[HISS] chromium dibromide (space group P4_2/mnm, #136), (001) face, thickness t = 3.7 Å: ionization potential (IP) = 7.40 eV
[HSE06 hybrid DFT] LaRh2B2N (space group I4/mmm), (100) surface, 5.8 Å film: computed band gap = 0.00 eV
[MS-B86bl] NbPt6Ga (space group P4/mmm, #123): mean density of states in a window of roughly ±0.4 eV centred on EF = 0.440 states/eV per atom
[r2SCAN meta-GGA] Zn4SSe3 (space group Cm), (010) surface, 7.9 Å film: ionization potential (IP) = 6.06 eV
[r2SCAN+SOC] Sr2Ag4SbAs3 (space group P-4m2, #115): mean density of states in a window of roughly ±0.4 eV centred on EF = 0.233 states/eV per atom
[HSE06 hybrid DFT] Ruddlesden–Popper Ba3Sn2O7: computed largest eigenvalue gap in the neighborhood of the Fermi level = 3.529 eV, computed E_gap (HOMO-LUMO) = 3.529 eV
[GGA-PBEsol] NbVB (space group I4/mmm, #139): B0 = 250 GPa
[rVV10] NbSeI3 (space group C2/c, #15), P atom occupying a Se lattice site, on 1 of 8 sublattice sites (remark: doubtful: it relaxed to a cell whose proportions differ from the given one's by over 8%): M_tot per cell = 1 Bohr magnetons, maximum atom-resolved spin moment = 0.299 Bohr magnetons
[GGA-PBEsol] Ca4GeSe5 (space group I4, #79), neutral Ge-on-Ca antisite, 30-atom cell, chemical potentials of the pure elements: defect formation energy = 3.84 eV
[HSE06 hybrid DFT] GaAl2BP4 (space group P3m1), (11-20) surface, 3.7 Å film: ionization potential (IP) = 5.73 eV
[HISS] KCuCl2, (11-20)-oriented film, ≈10-Å-thick layer with the outermost K substituted by Cs, indices in the ordered crystal's lattice basis: electron affinity (EA) = 1.29 eV
[GGA-PBEsol] MnCo (space group P-3m1, #164), (10-10) face, thickness t = 10.6 Å (remark: doubtful): work function Φ = 4.76 eV